First-principles data

## Br-Si(100)(2×1) with one Si-Br bond on each dimer atom, one impact of a neutral 25 eV Ne atom, incident along the normal, on a line that passes 0.93 Å from Br 2.1 Å above the top and 0.70 Å from Si at the top, slab at 0 K
r²SCAN+rVV10 on r²SCAN geometries results
remark: not checked against measurements; one trajectory, not a mean
lasting energy change (of the relaxed slab and whatever left it, at rest, over the untouched slab and the free projectile): 5.26 eV

## β-Si3N4(0001) with 6.0 NH2 and 6.0 NH per nm², after 4.0 exchanges per nm² of NH2 for F, one impact of a neutral 50 eV Ar atom, incident along the normal, on a line that passes 1.43 Å from F 0.2 Å below the top and 1.64 Å from H 0.8 Å below the top, slab at 0 K
r2SCAN results
remark: not checked against measurements; a longer run might end differently; one trajectory, not a mean
lasting energy change (of the relaxed slab holding the Ar and whatever left it, at rest, over the untouched slab and the free projectile): 10.37 eV

## clean (100)-oriented tungsten surface, one impact of a neutral 25 eV He atom, incident along the normal, on a line that passes 1.86 Å from W at the top and 1.91 Å from W at the top, slab at 0 K
r2SCAN results
remark: not checked against measurements; one trajectory, not a mean
lasting energy change (of the relaxed slab holding the He and whatever left it, at rest, over the untouched slab and the free projectile): 6.21 eV

## unpassivated a-Al2O3, one impact of a neutral 50 eV Ar atom, incident along the normal, on a line that passes 0.79 Å from O 0.6 Å below the top and 0.88 Å from Al 1.2 Å below the top, slab at 0 K
RPBE on r²SCAN geometries results
remark: not checked against measurements; one trajectory, not a mean; a learned potential made the glass
lasting energy change (of the relaxed slab and whatever left it, at rest, over the untouched slab and the free projectile): 1.89 eV

## fluorinated (-111) surface of monoclinic HfO2 with 18.3 fluorine atoms per square nanometer, one impact of a neutral 50 eV Ar atom, incident along the normal, aimed at a point 0.1 Å from the highest atom, which is F, on a line that passes 0.08 Å from F 1.8 Å above the top and 0.69 Å from Hf at the top, slab at 0 K
PBEsol on r²SCAN geometries results
remark: not checked against measurements; one trajectory, not a mean
lasting energy change (of the relaxed slab and whatever left it, at rest, over the untouched slab and the free projectile): 7.97 eV

## α-cristobalite SiO2(101) slab bearing 4.9 fluorine atoms per square nanometer, one impact of a neutral 25 eV Ar atom, incident along the normal, aimed at a point 0.1 Å from the highest Si atom, on a line that passes 0.72 Å from F 1.3 Å above the top and 0.10 Å from Si 0.1 Å below the top, slab at 0 K
PBEsol on r²SCAN geometries results
remark: not checked against measurements; one trajectory, not a mean
lasting energy change (of the relaxed slab and whatever left it, at rest, over the untouched slab and the free projectile): 3.67 eV

## Mo(110)-(2×1)-O, 0.5 ML O in threefold hollow sites, one impact of a neutral 35 eV Ar atom, incident along the normal, aimed at a point 0.1 Å from the highest atom, which is O, on a line that passes 0.10 Å from O 1.1 Å above the top and 1.65 Å from Mo at the top, slab at 0 K
r2SCAN results
remark: not checked against measurements; one trajectory, not a mean
lasting energy change (of the relaxed slab and whatever left it, at rest, over the untouched slab and the free projectile): 3.15 eV

## bare Si0.5Ge0.5(100), with buckled dimers (p(2×2)), one impact of a neutral 25 eV Ar atom, incident along the normal, aimed at a point 0.1 Å from the highest Si atom, on a line that passes 0.10 Å from Si 0.9 Å below the top and 1.97 Å from Ge 3.1 Å below the top, slab at 0 K
RPBE on r²SCAN geometries results
remark: not checked against measurements; not converged with the k-mesh; one trajectory, not a mean
lasting energy change (of the relaxed slab and whatever left it, at rest, over the untouched slab and the free projectile): 5.09 eV